First-principles data

When a (001)-oriented tetragonal W2Mo surface in I4/mmm, no. 139 (9.5 Å thick) is calculated with PBEsol, the calculated band gap is 0.00 eV.
We ran LDA on monoclinic Sn3S2Se4 in Cm, no. 8 and found that its calculated band gap is 0.43 eV.
When a (11-20)-oriented Ti2AlN MAX phase surface (7.4 Å thick) is calculated with PBE, the calculated band gap is 0.00 eV. When bulk Ti2AlN (MAX phase, P63/mmc) is measured, the band gap is 0 eV (a metal, no gap).
We ran LDA on a (100)-oriented monoclinic Sc3In2N5 surface in C2/m, no. 12 (18.4 Å thick) and found that its calculated band gap is 0.00 eV.